h-BN in P63/mmc, Mg on B's site next to O on N's site, at the measured lattice, charge +1, spin 1/2, about Cs symmetry, nucleus: N with 3 B at 1.44 to 1.45 Å, 2.43 Å from the atom with the most spin, mean of 2 alike, the lower in isotropic coupling's size of 2 such by HSE -> a_iso(¹⁴N) 5.00 MHz, ¹⁴N anisotropic hyperfine constant b (A∥ = a + 2b) 1.74 MHz, net unpaired spin inside the atomic Voronoi polyhedron 0.028 electrons, s-projected spin magnetization within the atom's PAW sphere 0.002 electrons, atomic p spin population ρp (PAW sphere) 0.022 electrons
otherwise H-covered Si(110), band of the Si-H stretch of SiH bonded to Ge and two Si (one mode per cell) beside the reacting site before the step AsH3(g) → AsH2* + H* (at two bonded surface atoms (bare Ge and bare Ge)), 1.3 nm² cell by GGA-PBEsol -> avg. bond length (stretching bonds) 1.513 Å
reaction Rh(CH2CHCH2)(CO)2* → Rh(CH2CHCH2)(CO)* + CO* on Si-terminated MnP-type RhSi(011) (axes b < a < c) precovered with 20.2 Rh per nm², slab area 1.58 × 10⁻¹⁴ cm² per cell by harmonic transition-state theory on rev-vdW-DF2 (remark: this method missed its lab check on clean surfaces' barriers; an adsorbed state may be short-lived; it may split as it lands; the surface itself rearranges; may be too fast, as any rise to the separated fragments isn't counted) -> base-10 logarithm of the forward reaction rate constant in s⁻¹ at 200 °C 11.9, base-10 logarithm of the forward reaction rate constant in s⁻¹ at 300 °C 12.2, base-10 logarithm of the forward reaction rate constant in s⁻¹ at 400 °C 12.5
product complex of the gas-phase ligand exchange Mo(CH2CHCH2)Cp(CO)2 + SiCl4 → MoCpCl(CO)2 + SiCl3CH2CHCH2, S = 0 by ωB97X-D3(BJ) -> entropy with respect to the infinitely separated reactants (298 K, 1 bar) -163.7 J/(mol K), Hirshfeld charge of the first reactant fragment 0.29 e
A-type La2O3, N_O-Zr_La, charge +1, spin 1/2, on the O site with 6 La at a mean 2.73 Å, about C1 symmetry, nucleus: Zr with 5 O at 2.05 to 2.22 Å and 1 N at 2.34 Å, part of the defect, 2.34 Å from the atom with the most spin by HSE (remark: this charge is never the stable one) -> quadrupolar coupling constant of ⁹¹Zr -48.4 MHz, ηQ 0.45, net unpaired spin inside the atomic Voronoi polyhedron -0.014 electrons, s-projected spin magnetization within the atom's PAW sphere -0.003 electrons, d-projected spin magnetization within the atom's PAW sphere -0.010 electrons
4H-SiC in P63mc, #186, Sc_Si-V_C, 4H polytype, charge 0, spin 1/2, on the hexagonal site of C and the quasi-cubic site of Si, about Cs symmetry, nucleus: Si with 3 C at 1.85 to 1.90 Å, 3.23 Å from the atom with the most spin, mean of 2 alike by DD-PBE0 on HSE06 geometries (remark: the isotropic part lacks core polarization) -> ²⁹Si isotropic hf coupling (Axx + Ayy + Azz)/3 -37.6 MHz, ²⁹Si dipolar hyperfine coupling T (A∥ = a_iso + 2T) -7.67 MHz
gallium zinc oxide (amorphous, 1 Ga per 2 Zn), O atom (neighbours Zn at 1.88 Å (which has 4 O), Zn at 1.89 Å (4 O), Zn at 1.90 Å (5 O)), sample 1, generated by quenching, no defect introduced, smeared by 1 eV, energy axis anchored to the peak position measured for ZnO by r²SCAN with a full core hole (remark: such values missed their lab check; a learned potential made the glass) -> E_onset (O K-edge, σ = 0.25 Mb) 531.76 eV, intensity-weighted mean energy of the O K-edge absorption (528–548 eV) 538.53 eV, O K-edge XAS peak position (1st of 3 peaks) 536.2 eV, E_peak (O K-edge XAS, 2nd of 3 peaks) 541.3 eV, O K-edge absorption peak energy (3rd of 3 peaks) 543.4 eV
bare Al(111), ordered monolayer of the phosphonic acid C8H19O3P (R-PO(OH)2 → RPO3* + H2, R = octyl), 3.63 molecules per nm², 1 per cell by rev-vdW-DF2 (remark: this kind of calculation missed its lab check) -> monolayer thickness d between the uppermost atoms of the uncoated substrate and of the molecules, neglecting H 9.9 Å
reaction Rh(CH2CHCHCH2)(Cp)* → Rh(CH2CHCHCH2)* + (Cp)* on Rh(111) precovered with 10.2 O per nm², slab area 1.57 × 10⁻¹⁴ cm² per cell by r²SCAN+rVV10//rev-vdW-DF2 (remark: the same calculation in rev-vdW-DF2 missed its lab check on clean surfaces' barriers; an adsorbate's ring lies on the surface, and has nearly left its metal; the saddle has no imaginary mode on a rigid slab; the slab's lower magnetic state isn't used) -> ETS − EIS, with the adsorbed reactant as initial state 0.25 eV
Pt-Al compound PtAl in P213, #198, freestanding (100) thin film (t = 0.73 nm), 6-atomic-layer slab, both surfaces Al/Pt-terminated and cut 0.92 Å above the next Al/Pt layer, ordered Cl adlayer on the top surface at 4.2 atoms/nm² by r²SCAN -> DOS at EF per conductor atom 0.240 states/(eV atom)
the aqueous cleavage of the Ge-O bond of Ge(OH)-OGeOH (a cluster model of GeO) by water, 3 further explicit waters, in pure water, associative path by ωB97M-V/C-PCM//B3LYP-D4 (remark: this method missed its lab check; no saddle was found, so a constrained structure stands in for it) -> ΔG_TS1 relative to the sum of the isolated reactants (Ge–O bond making, T = 25 °C) 23.4 kJ/mol
amorphous GeSe2, reaction Se-Se + HBr → Se-Br + H-Se of one molecule with one Se-Se bond, at one 2.36 Å bond picked as typical, with the attacked Se bonded to 1 Ge and 1 Se, and the leaving Se to 1 Se and 1 Ge at an angle of 101° to the bond by rev-vdW-DF2 on r²SCAN+rVV10 geometries (remark: not checked against measurements; a learned potential made the glass) -> relative energy ΔE of the reactant complex (free gas + empty glass = 0) -0.28 eV
OH-terminated α-cristobalite SiO2(101) bearing 4.9 single Si–OH groups per square nanometer, O atom (bonded to C and Al; accepting an H bond from O; one of 2 alike) of intact adsorbed Al(OEt)3, areal coverage of 0.61 per square nanometer by r²SCAN+rVV10 -> O–C bond length 1.43 Å, O–Al bond length 1.73 Å, H···acceptor distance of the hydrogen bond accepted from O 1.74 Å, Δz above the uppermost heavy atom of the adsorbate-free surface 1.3 Å
alpha-Ge, Hg_Ge defect, at the measured lattice, charge -1, spin 1/2, about Cs symmetry, nucleus: Ge with 4 Ge at 2.45 Å, 3.94 Å from the atom with the most spin, mean of 2 alike by DD-PBE0 on HSE06 geometries (remark: probably depends on the cell's size; sensitive to the k-mesh; the isotropic part lacks core polarization) -> isotropic component of the germanium-73 hyperfine tensor -4.59 MHz, ⁷³Ge axial hyperfine parameter b (defined by A∥ = a + 2b) -1.92 MHz
F-43m ZnSe containing 6.9×10²⁰ cm⁻³ of I_Se defects (3.12% of Se sites), regularly spaced neutral dopants, constrained to the pristine r2SCAN cell, no SO coupling by TASK on r²SCAN geometries (remark: not checked against measurements; the sampled k-points may miss some valleys) -> Fermi energy EF above the conduction-band minimum (CBM) 1.028 eV
the reaction Al(CH3)2Cl* → Al(CH3)2* + Cl* on Al-terminated γ-TiAl(110) precovered with 6.6 I per nm², 1.37 nm² cell by rev-vdW-DF2 (remark: this method missed its lab check on clean surfaces' barriers; the surface itself rearranges; the layer rearranges into a higher form than its reference, and a lower one may exist; may include a further rebuilding of the surface; it binds differently on the clean surface) -> transition-state destabilisation relative to the clean surface, both energies referenced to the gas (positive = less stable) 0.92 eV